Mobile electrons in HRbS (No. 11) was studied in r2SCAN + spin-orbit coupling, where its maximum power factor per unit relaxation time (PF/τ) at room temperature equals 5.5 ×10¹⁰ W/(m K² s), its maximum power factor per unit relaxation time (PF/τ) at 600 K equals 21 ×10¹⁰ W/(m K² s) and its maximum power factor per unit relaxation time (PF/τ) at 900 K equals 42 ×10¹⁰ W/(m K² s).